According to r2SCAN+rVV10, hexagonal ZnBa in P6₃/mmc has a layer exfoliation energy of 27.2 meV Å⁻², an E_exf of 127 meV/atom, a Fermi-level DOS of the isolated layer of 0.46 per eV per atom, a single-layer work function Φ of 2.40 eV and a vertical distance between the top and bottom atoms of a layer of 4.07 Å.
According to r2SCAN+rVV10, orthorhombic LuSBr in Pmmn has a layer exfoliation energy of 13.4 meV Å⁻², an E_exf of 46 meV/atom, an ionization potential (IP) of the isolated layer of 7.07 eV, an E_vac − E_CBM (monolayer) of 3.75 eV and a vertical distance between the top and bottom atoms of a layer of 6.05 Å.
At the r2SCAN+rVV10 level, monoclinic CuTe₂I in P2₁/c shows a layer exfoliation energy of 20.1 meV Å⁻², an E_exf of 109 meV/atom and an ionization potential (IP) of the isolated layer of 5.31 eV.
At the r2SCAN+U+rVV10 level, triclinic Fe₇Sb₁₀O₁₈Br₈ in P-1 shows a layer exfoliation energy of 18.8 meV Å⁻², an E_exf of 46 meV/atom and an ionization potential (IP) of the isolated layer of 5.56 eV.